Computed values

| Crystal | Symmetry | Case | Functional | Remark | Result |
|---|---|---|---|---|---|
| aqueous reaction Si(NH2)2F-NHSiH3 + HF + H3PO4 (Si–N cleavage, silicon nitride cluster model) | - | 3 further explicit waters, etchant at 1 mol/L, its parts already together, associative path | LC-ωPBE-D3(BJ)/SMD//B3LYP-D4 | this method missed its lab check; probably overstates the barrier, as another protonated group would leave first; ωB97M-V's Si-N barriers are far below those from measured etch rates | largest free energy barrier at 25 °C measured from the reactants or any preceding minimum 44.9 kJ/mol; decadic logarithm of the Eyring–Polanyi rate per bond in s⁻¹ at 25 °C with the pre-formed etchant complex at 1 mol dm⁻³ 4.9 |
| bare (0001) face of ruthenium | - | reaction Ru(C6H6)(chd) → C12H13Ru* + H* (by C-H scission; Ru(C6H6)(chd) = (benzene)(1,3-cyclohexadiene)ruthenium), 1.01 nm² cell | r2SCAN+rVV10 | crowded by its periodic images | net Bader charge of the reacting Ru atom at the TS 0.10 e; net Bader charge of the reacting C atom at the TS -0.29 e; net Bader charge of the reacting H atom at the TS -0.05 e |
| amorphous Ta2O5 with 4.7 OH per 100 Å² of surface | - | reaction O-H* + HfCl4 → O-HfCl3* + HCl at a full inhibitor layer of butanethiol (bound by BuSH + OH* → C4H9S* + H2O; 3.1 per nm²), 1.27 nm² cell, gas at 10 Pa | transition-state theory on r2SCAN+rVV10 | not checked against measurements; an unconfirmed saddle; one patch of a glass that a learned potential made; the slab has a lower form; with estimated vibrations | log10 of the site-normalised net rate (s⁻¹) at 150 °C, parallel reactions not considered 2.9; log10 of the site-normalised net rate (s⁻¹) at 250 °C, parallel reactions not considered 4.0; log10 of the site-normalised net rate (s⁻¹) at 350 °C, parallel reactions not considered 4.0 |
| a regular In-O bond near the interface of amorphous Al2O3 on amorphous In3GaZn2O8 | - | 3.3 Å into the amorphous In3GaZn2O8 from interface 2, total charge 0, reaction: among the atoms of In-O + HF, a step that breaks Zn-O and O-H and forms Zn-O, Zn-O and O-H | HISS | one path at one site in one model; not checked against measurements | energy change from the isolated neutral site and gaseous HF to the initial state -0.74 eV; energy of the final state with respect to the neutral site plus free HF -1.12 eV |
| gas-phase GaF3 + AlH3 ligand-exchange product complex before dissociation into GaHF2 and AlH2F | - | singlet | ωB97M-V//ωB97X-D3(BJ) | not checked against measurements | enthalpy minus the summed enthalpies of the isolated reactants, all at 298 K -314.2 kJ/mol |
| a-WO3 surface (4.1 OH nm⁻²) representing the native oxide of tungsten | - | reaction O-H* + MoCl5 → O-MoCl4* + HCl at a full inhibitor layer of butanethiol (bound by BuSH + OH* → C4H9S* + H2O; 4.1 per nm²), less one molecule per cell,, 1.46 nm² cell | r2SCAN+rVV10 | not checked against measurements; a structure isn't fully relaxed; one patch of a glass that a learned potential made | reaction energy between isolated reactants and isolated products 0.47 eV |
| interstitial Cu in amorphous AlN | - | charge +1, mean over cells | PBEsol on r2SCAN geometries | not checked against measurements; a learned potential made the glass; a lower path may be missing | effective migration barrier over 10 Å, measured from the lowest site 2.50 eV |
| the 180° domain wall on (100) in polar orthorhombic (Pca21) Hf0.5Zr0.5O2 | - | with the tetragonal pattern reversed and the polar layers in register, cations ordered in planes that alternate along b | PBEsol | not checked against measurements | wall energy 236.3 mJ/m²; barrier for the whole domain wall to move one step, with oxygen crossing the cation plane 51.7 mJ/m²; polarization step across the DW, with oxygen crossing the cation plane 133.8 μC/cm² |
| isolated neutral Mo–Pb diatomic system | - | lowest electronic state found, spin-unrestricted | scalar-relativistic Hartree-Fock | unlike r2SCAN's | number of excess majority-spin electrons at a distance of 1.5 Å 4; number of excess majority-spin electrons at a distance of 2.6 Å 8 |
| bare (110) face of tungsten | - | reaction Ta(NMe2)5 → Ta(NMe2)4* + NMe2* (Ta(NMe2)5 = pentakis(dimethylamido)tantalum) at a full inhibitor layer of bis(dimethylamino)dimethylsilane (bound by SiMe2(NMe2)2 → SiC4H12N* + C2H6N*; 1.3 per nm²), 1.48 nm² cell, gas at 10 Pa | transition-state theory on rev-vdW-DF2//r2SCAN+rVV10 | not checked against measurements; a product has no bond to the surface, and might desorb; the inhibitors move aside, over an unknown barrier; with estimated vibrations | log10 of the reverse rate constant in s⁻¹ at 250 °C -6.6 |
| germanium (space group Fd-3m) substitutionally doped with thallium to 6.8×10²⁰ atoms/cm³ (1.56 atomic percent) | - | periodic array of neutral dopants, at the undoped r2SCAN lattice, no spin-orbit coupling, conduction band edge taken at L | r²SCAN | not checked against measurements | energy of the lowest VBM-derived level in the doped crystal relative to the undoped VBM -0.867 eV; Bloch spectral weight of the lowest level of the split VBM 8 %; doping-induced shift of the second-lowest VBM-derived level 0.159 eV; spectral weight of the second-lowest VBM-derived level 91 % |
| F in place of O at the 180° domain wall on (010) in polar orthorhombic (Pca21) HfO2 | - | with the tetragonal pattern reversed and the polar layers in register, which is locally Pbca, charge +1, defect at (0.25, 0.75, 0.25) of the non-polar parent's cell, 3-fold O site, one defect per 53 Å² of wall, wall moving with oxygen crossing the cation plane | HSE06 on r2SCAN+rVV10 geometries | not checked against measurements; uncorrected for its images' field, which can attract the wall | easier-direction activation barrier for a domain-wall step across the defect 0.959 eV; harder-direction activation barrier for a domain-wall step across the defect 1.027 eV; maximum cumulative energy rise as the domain wall passes the defect, easier direction 1.057 eV; overall energy barrier for the domain wall to pass the defect, harder direction 1.058 eV |
| AlCl3 adsorbate on a dried a-SiO2 slab with strained, exposed Si and 1.4 free OH groups/nm² | - | coverage 0.69 per nm², intact | r2SCAN+rVV10 | one small patch, and a learned potential made the glass; the surface is metastable, as it has a lower form; at best metastable, as a reacted form is lower in r2SCAN+rVV10 | E_def(surface) 0.21 eV; E(adsorbate in adsorbed geometry) − E(relaxed free adsorbate) 0.33 eV; interaction energy (E_int) of the distorted fragments, adsorbate and surface -2.14 eV; nonlocal vdW term of the adsorption energy -0.33 eV; ZPE change on adsorption 0.03 eV; highest adsorbate harmonic frequency 570 cm-1 |
| CH2F2 on amorphous Al2O3 with 7.2 OH/nm² | - | coverage 0.90 per nm², intact | r2SCAN+rVV10 | not checked against measurements; one small patch, and a learned potential made the glass; the surface is metastable, as it has a lower form | adsorbate binding energy Eb (more negative = stronger binding) -0.60 eV |
| amorphous indium gallium zinc oxide with an atomic ratio of In:Ga:Zn = 5:1:3 | - | In atom (bonded to 6 O; 3.24 Å from the defect) at an O vacancy holding one H (charge +1; as H on metal; the missing O was bonded to 3 In and 1 Ga; nearest metals Ga at 1.8 Å, In at 2.2 Å, In at 2.3 Å, In at 2.3 Å and In at 3.4 Å) | r²SCAN | such values missed their lab check, which had only other elements; a learned potential made the glass | ¹¹⁵In nuclear quadrupole coupling constant (C_Q) 252 MHz; η (EFG) 0.59 |
| amorphous InGaZnO4 with 6.9 OH per nm² | - | reaction O-H* + O-ZnEt* → (O)2Zn* + C2H6 (later ligand exchange; following O-H* + ZnEt2 → O-ZnEt* + C2H6; the grafted Zn is bonded to two O of the surface), 1.16 nm² cell | r2SCAN+rVV10 | not checked against measurements; one patch of a glass that a learned potential made | reaction energy to separated products at the most favourable site found 1.13 eV |
| an isolated pair of neutral Ga and Hg atoms | - | lowest electronic state found, relative to the separate atoms | scalar-relativistic LDA | not checked against measurements | interatomic potential at 0.35 Å 8576.3 eV; interatomic potential at 0.4 Å 5880.0 eV; interatomic potential at 0.45 Å 4155.6 eV; interatomic potential at 0.5 Å 2978.6 eV; interatomic potential at 0.6 Å 1564.5 eV; interatomic potential at 0.7 Å 875.3 eV |
| glassy Si4O5N2 | - | reaction Si-O + H2O → Si-OH + H-O of one molecule with one Si-O bond, at one 1.62 Å bond picked as typical, with the attacked Si bonded to 4 O, and the leaving O to 2 Si at an angle of 128° to the bond | r2SCAN+rVV10 | this method missed its lab check on reaction energies; a learned potential made the glass; other bonds change too | E(product) − E(empty glass) − E(free molecule) 0.51 eV |
| gaseous AsCl2(NHMe) | - | name: dichloro(methylamino)arsine | binary-encounter-Bethe (BEB) theory on Hartree-Fock orbitals with an ωB97M-V threshold | not checked against measurements | total electron-impact ionization cross section at 10 eV 0.0336 Å²; total electron-impact ionization cross section at 12 eV 0.445 Å²; total electron-impact ionization cross section at 15 eV 2.01 Å²; total electron-impact ionization cross section at 20 eV 5.37 Å²; total electron-impact ionization cross section at 30 eV 10.1 Å²; total electron-impact ionization cross section at 50 eV 13.9 Å² |
| Ir(111) surface, no adsorbates or surface termination groups | - | reaction NMe2* → MeN=CH2* + H* (ligand's decomposition on a metal; following HNMe2 → NMe2* + H), 1.02 nm² cell | transition-state theory on rev-vdW-DF2//r2SCAN+rVV10 | - | base-10 logarithm of the barrier-crossing rate constant in s⁻¹ at 100 °C 8.2; base-10 logarithm of the barrier-crossing rate constant in s⁻¹ at 200 °C 9.2; base-10 logarithm of the barrier-crossing rate constant in s⁻¹ at 300 °C 9.8; base-10 logarithm of the barrier-crossing rate constant in s⁻¹ at 400 °C 10.2 |
| amorphous ternary oxide containing indium and gallium in a mole ratio of 1 to 2 | - | O atom (bonded to 2 In and 1 Ga; 3.54 Å from the defect) at interstitial H (charge -1; as H on metal; nearest metals Ga at 1.8 Å, In at 1.9 Å, In at 2.7 Å, Ga at 2.9 Å and Ga at 3.4 Å) | r²SCAN | such values missed their lab check; a learned potential made the glass; usually not the lowest form at this charge | ¹⁷O quadrupole coupling constant (C_Q) 5.57 MHz; η (EFG) 0.25 |
| ordered Hf0.5Zr0.5O2 | Pc | V(O)–V(Zr) complex, polar orthorhombic phase, Hf and Zr in alternate (001) planes, charge -1, spin 1/2, on the O site with 1 Hf and 2 Zr at a mean 2.11 Å, about C1 symmetry, nucleus: O with 2 Hf at 2.10 to 2.11 Å and 1 Zr at 2.11 Å, 2.7 Å from the atom with the most spin | HSE06 | this charge is never the stable one | net p-electron spin within the atom's projector augmented-wave sphere 0.018 electrons |
| isolated neutral Ne–Cl diatomic system | - | lowest electronic state found, relative to the separate atoms | scalar-relativistic MP2 | not checked against measurements; less sure, as one determinant describes the pair poorly | interatomic potential at 0.35 Å 1117.2 eV |
| an isolated pair of neutral Ga and Pd atoms | - | lowest electronic state found | scalar-relativistic r2SCAN | - | energy of the HOMO with the atoms 1.3 Å apart -3.84 eV; energy of the HOMO with the atoms 1.4 Å apart -3.91 eV; energy of the HOMO with the atoms 1.5 Å apart -3.99 eV; energy of the HOMO with the atoms 1.6 Å apart -4.06 eV; energy of the HOMO with the atoms 1.8 Å apart -4.15 eV; energy of the HOMO with the atoms 2 Å apart -4.22 eV |